Calculated properties

r²SCAN+rVV10 gives Ho3Zr2Sb3 (space group P63/mcm) a ρ of 8.82 g/cm3, an energy above the convex hull of competing phases of 8 meV/atom and a density of states at the Fermi level of 0.50 per eV per atom. r²SCAN predicts that Zn7Ta8VO28 (space group P1) has a ρ of 7.28 g/cm3, an energy above the convex hull of competing phases of 30 meV/atom and an energy of cohesion of 6.19 eV per atom. r²SCANh gives Bi8Ir7SiO32 (space group P1) a ρ of 9.93 g/cm3 and an energy above the convex hull of competing phases of 83 meV/atom. r²SCAN predicts that Ag2CrO2 (space group P-3m1) has a ρ of 7.64 g/cm3, an energy above the convex hull of competing phases of 8 meV/atom, an energy of cohesion of 4.31 eV per atom and a density of states at the Fermi level of 0.34 per eV per atom. r²SCAN predicts that AlGeO3 (space group P-31m) has a ρ of 4.21 g/cm3, an energy above the convex hull of competing phases of 19 meV/atom and an energy of cohesion of 5.66 eV per atom. r²SCAN gives chromium(II) oxide (space group P4_2/mmc) a ρ of 4.90 g/cm3 and an energy of cohesion of 5.11 eV per atom. r²SCAN gives TaNb4B6 (space group Cmmm) a ρ of 8.65 g/cm3, an energy above the convex hull of competing phases of 14 meV/atom, an energy of cohesion of 7.25 eV per atom and a density of states at the Fermi level of 0.26 per eV per atom. r²SCANh predicts that Tb2PbTe (space group I4_1/amd) has a ρ of 8.91 g/cm3 and an energy above the convex hull of competing phases of -33 meV/atom. GGA-PBEsol predicts that NbNiAs (space group Pnma) has a ρ of 9.04 g/cm3, an energy above the convex hull of competing phases of -31 meV/atom and a density of states at the Fermi level of 0.19 per eV per atom. r²SCAN predicts that Cu2Hg3S4 (space group C2/c) has a ρ of 7.34 g/cm3, an energy above the convex hull of competing phases of 47 meV/atom and an energy of cohesion of 2.52 eV per atom. r²SCAN gives CrB-type niobium monoboride a ρ of 7.54 g/cm3, an energy above the convex hull of competing phases of -49 meV/atom, an energy of cohesion of 7.16 eV per atom and a density of states at the Fermi level of 0.23 per eV per atom. Measurements on NbB (Cmcm) find a density of 7.5 g/cm³. r²SCAN predicts that CePd2Zn9 (space group I4_1/amd) has a ρ of 8.24 g/cm3, an energy above the convex hull of competing phases of -5 meV/atom, an energy of cohesion of 2.52 eV per atom and a density of states at the Fermi level of 0.49 per eV per atom. vdW-DF-cx gives Ca17MgGa18Se18S27 (space group P3m1) a ρ of 3.66 g/cm3 and an energy above the convex hull of competing phases of 34 meV/atom. r²SCAN predicts that double perovskite Sr2CaIrO6 has a ρ of 6.07 g/cm3, an energy above the convex hull of competing phases of -42 meV/atom and an energy of cohesion of 5.35 eV per atom. r²SCAN+rVV10 predicts that Sc3TiO6 (space group R-3) has a ρ of 4.00 g/cm3, an energy above the convex hull of competing phases of 31 meV/atom and an energy of cohesion of 7.18 eV per atom. r²SCAN predicts that Ca2Zr3O8 (space group C2/m) has a ρ of 4.30 g/cm3, an energy above the convex hull of competing phases of 59 meV/atom and an energy of cohesion of 6.95 eV per atom. r²SCAN gives Si2BP (space group I-42d) a ρ of 2.68 g/cm3 and an energy above the convex hull of competing phases of 35 meV/atom. r²SCAN+U predicts that Ca3HgFe12Ti16O48 (space group R3) has a ρ of 5.01 g/cm3 and an energy above the convex hull of competing phases of 58 meV/atom. r²SCAN predicts that TiV2B6 (space group P6/mmm) has a ρ of 4.95 g/cm3, an energy of cohesion of 6.57 eV per atom and a density of states at the Fermi level of 0.317 per eV per atom. r²SCAN+U predicts that thenardite (Na2SO4) (space group Fddd) (no spin) has a ρ of 2.70 g/cm3. In the lab, Na2SO4 (thenardite, Fddd) shows a density of 2.7 g/cm³ (specific gravity). r²SCAN predicts that YPdPb (space group F-43m) has a ρ of 8.92 g/cm3, an energy above the convex hull of competing phases of 23 meV/atom, an energy of cohesion of 4.47 eV per atom and a density of states at the Fermi level of 1.01 per eV per atom. r²SCAN+rVV10 predicts that MgRhSi (space group Pnma) has a ρ of 5.65 g/cm3, an energy above the convex hull of competing phases of -71 meV/atom, an energy of cohesion of 4.88 eV per atom and a density of states at the Fermi level of 0.36 per eV per atom. r²SCAN+rVV10 gives scandium monobromide (space group R-3m) a ρ of 4.03 g/cm3, an energy above the convex hull of competing phases of 23 meV/atom, an energy of cohesion of 4.18 eV per atom and a density of states at the Fermi level of 0.55 per eV per atom. r²SCAN predicts that yttrium pentaphosphide (space group P2_1/m) has a ρ of 3.30 g/cm3 and an energy of cohesion of 4.16 eV per atom. r²SCAN gives V3W2O12 (space group Pbcn) a ρ of 4.39 g/cm3, an energy above the convex hull of competing phases of 66 meV/atom, an energy of cohesion of 6.19 eV per atom and a density of states at the Fermi level of 0.18 per eV per atom. r²SCAN+rVV10 gives Cs2SnBi2 (space group C2/m) a ρ of 6.23 g/cm3 and an energy of cohesion of 2.42 eV per atom. r²SCAN+rVV10 predicts that KLaZrO4 (space group P4/nmm) has a ρ of 5.02 g/cm3, an energy above the convex hull of competing phases of 20 meV/atom and an energy of cohesion of 6.56 eV per atom. r²SCAN gives Sc3ReO (space group C2/m) a ρ of 6.91 g/cm3, an energy above the convex hull of competing phases of 21 meV/atom, an energy of cohesion of 5.87 eV per atom and a density of states at the Fermi level of 0.54 per eV per atom. r²SCAN+rVV10 predicts that HfTeSe (space group P2_1/m) has a ρ of 7.45 g/cm3, an energy above the convex hull of competing phases of 10 meV/atom, an energy of cohesion of 5.22 eV per atom and a density of states at the Fermi level of 0.02 per eV per atom. r²SCAN predicts that ScAg3Zn8 (space group P3m1) has a ρ of 8.00 g/cm3, an energy above the convex hull of competing phases of 32 meV/atom, an energy of cohesion of 2.17 eV per atom and a density of states at the Fermi level of 0.35 per eV per atom. r²SCAN+rVV10 predicts that TlBa8Ag7Te8F8 (space group I-4m2) has a ρ of 6.64 g/cm3, an energy above the convex hull of competing phases of 34 meV/atom and an energy of cohesion of 4.33 eV per atom. r²SCAN gives Er2ZnGe3 (space group Pnma) a ρ of 8.45 g/cm3, an energy above the convex hull of competing phases of 2 meV/atom and a density of states at the Fermi level of 0.17 per eV per atom.